DFT results

NiTaB₂ [Pnma], (001)-oriented surface, spin-unpolarized by r2SCAN+rVV10 → workfunction 4.94 eV